FeCo3Pd (space group P21/m) by MACE-MPA-0 (machine-learned potential) (remark: without LO-TO splitting) → top optical phonon 217 cm⁻¹
Ni3Cu5 (space group P4mm) by EAM (force field) (remark: without LO-TO splitting) → top optical phonon 267 cm⁻¹
La2Sc4Bi2S (space group Cm) by MACE-MPA-0 (machine-learned potential) (remark: without LO-TO splitting) → top optical phonon 285 cm⁻¹
NiAl3 (space group Pmmm), +1.6% biaxial strain in the (001) plane, other dimensions held by PET-OMAD-S (machine-learned potential) (remark: without LO-TO splitting) → top optical phonon 416 cm⁻¹